Computed values

Calculations on a-InGaZnO4 (cooled at 270 K/ps) with interstitial H (realization no. 6 of the 168-atom cell) with r2SCAN + transition-state theory (remark: a learned potential made the glass; the activation energy is too high, to judge by measurements) yield an activation energy of the defect's diffusivity (charge +1, 100 to 400 °C) of 1.27 eV and a log10 of the diffusivity's Arrhenius prefactor in cm²/s (charge +1, 100 to 400 °C) of -2.0.